{"compound": "Li2ZrTeO6", "space_group": "R3", "system": "Nb_Te center, substitution level 1/4", "method": "PBE", "a-axis lattice constant [angstrom]": 5.230, "lattice parameter c [angstrom]": 14.07, "mean distance between the dopant and its 6 nearest neighbours [angstrom]": 1.998, "relative change in volume per atom [%]": 0.628}
{"compound": "cubic ZnS", "method": "PBEsol", "average electronic part of the relative permittivity": 6.064, "isotropically averaged refractive index n(λ → ∞)": 2.463, "birefringence (n_e − n_o)": 0.000, "experiment": "electronic permittivity 5.1 (cubic, 298 K), refractive index 2.36 (zincblende, single crystal, n0); ZnS (wurtzite, P63mc): size of the birefringence 0.004 (single crystal, at 1400 nm)"}
{"compound": "Sn2ZnO3", "space_group": "P2_1/m", "system": "free-standing 2D crystal, 1-layer-thick film", "method": "PBE+D3(BJ)", "average nearest-neighbor distance [angstrom]": 2.102, "vertical distance between the top and bottom atoms [angstrom]": 3.005, "a-axis lattice constant [angstrom]": 3.769, "lattice constant b [angstrom]": 11.59}
{"compound": "RhF3", "space_group": "R-3c", "system": "(11-20) face, 4.9-Å-thick slab", "method": "PET-MAD-S 1.6 (machine-learned potential)", "surface energy per unit area [J/m²]": 1.34}
{"compound": "fluorite-type PtAl2", "space_group": "Fm-3m", "system": "(111) surface, 10.2 Å film", "method": "PBEsol", "average nearest-neighbor distance [angstrom]": 2.515, "slab thickness between the outermost nuclei [angstrom]": 8.060, "shortest interatomic distance d_min [angstrom]": 2.495}
{"compound": "Na3OBr", "space_group": "Pm-3m", "system": "S_Br center, substitution level 1/8", "method": "PBE", "energy of substitution [eV]": 2.12}
{"compound": "B2 MnPd", "system": "neutral Mn_Pd center, 32-atom supercell, Pd-rich conditions", "method": "MACE-MPA-0 (machine-learned potential)", "energy of formation [eV]": 1.98}
{"compound": "Zr2CN", "space_group": "R-3m", "system": "(10-10) face, 5.6-Å-thick slab", "method": "PBE", "remark": "doubtful: it includes the strain energy of another functional's geometry", "surface energy per unit area [J/m²]": 3.20}
{"compound": "BaCa5", "space_group": "C2/m", "system": "(010) face, 12.0-Å-thick slab", "method": "PBE+D4", "remark": "doubtful: it includes the strain energy of another functional's geometry", "surface energy per unit area [J/m²]": 0.58}
{"compound": "Nb2W2SSe7", "space_group": "Pm", "system": "Sb_Se center (site 7 of 7), 14.3% Sb substitution", "method": "LDA", "density of states within about 0.4 eV of the Fermi energy [states/eV per atom]": 0.369}
{"compound": "Li2AgCd", "space_group": "F-43m", "system": "(100) face, 6.9-Å-thick slab", "method": "PBE+D3", "remark": "doubtful", "density of states within about 0.2 eV of the Fermi energy [states/eV per atom]": 0.467}
{"compound": "NaCl-type LaAs", "system": "(001) face, 12.2-Å-thick slab", "method": "PBEsol", "surface energy per unit area [J/m²]": 0.65}
{"compound": "FeVSi2", "space_group": "P2_1", "method": "PET-OMat-S (machine-learned potential)", "volume [Å^3/atom]": 12.2}
{"compound": "Ga6PNAs4", "space_group": "Cm", "method": "LDA", "mixing energy relative to Ga3PAs2 and Ga3NAs2 in the Cm structure [meV/atom]": 18.56}
{"compound": "SnSiO4", "space_group": "Cmmm", "system": "neutral Sn vacancy, under +1.5% of biaxial strain in the (001) plane ({001} on the underlying tetragonal axes), 24-atom cell, from the pure elements", "method": "SevenNet-0+D3(BJ) (machine-learned potential)", "energy of formation [eV]": 8.74}
{"compound": "ScGa2AlO6", "space_group": "R3", "method": "HSE06", "calculated band gap E_g [eV]": 5.46}